a-InGaZnO<sub>4</sub> (cooled at 270 K/ps) with interstitial H, charge -1, as a hydroxyl whose O is bonded to Ga at 1.86 Å, In at 2.20 Å, with the next O 2.6 Å from H | r²SCAN (remark: a learned potential made the glass; this method's wavenumbers just missed their lab check) | harmonic O-H stretching frequency: 3725 1/cm | d_O-H: 0.967 Å | net charge on H by Bader partitioning: 0.60 e